PdS₃Si [C2/m, monoclinic] by AMSET (on r2SCAN's bands) => electron mobility in the photodiode 298.8 cm² V⁻¹ s⁻¹, mobility μp of holes in the photodiode material 27.3 cm² V⁻¹ s⁻¹
AsLaP₂Si [Pna2₁, orthorhombic] by HSE06 hybrid DFT => computed band gap 0.60 eV
Zr3Al3C5 [P63/mmc] by r2SCAN meta-GGA => volume 12.2 Å3/atom
AuCa₂Cu₉ [P6̄m2, hexagonal], (112̄2) face by r2SCAN meta-GGA => work function 3.79 eV
Sn2Sb [I41/amd], (103) surface by r2SCAN+rVV10 (remark: perhaps lowered by a distortion) => surface formation energy 0.53 J/m^2
As₃Cs₂P₄Tl [Pnma, orthorhombic], (111) face by r2SCAN+rVV10 => surface formation energy 0.23 J/m^2
AgGeSbSe3 [P21/c] by r2SCAN meta-GGA => B0 19 GPa
MgCu4P2 [P42/mnm] by r2SCAN, from the Fermi surface => mean plasma frequency 3.12 eV
BiInPb₂ [P4/mmm, tetragonal], (101) face by r2SCAN+rVV10 => work function 3.93 eV
InMg₃N₃ [P2/m, monoclinic] by r2SCAN meta-GGA => net spin moment 0.00 μ_B/atom
Li3Pt4Ge [I4/mmm] by r2SCAN meta-GGA => volumetric mass density 14.03 g/cm³, signed distance to the hull of all other phases (positive above) 15 meV/atom, atomization energy per atom 4.56 eV atom⁻¹, N(EF) 0.13 per eV per atom
cassiterite (O₂Sn), (210) face by r2SCAN meta-GGA => surface formation energy 1.61 J/m^2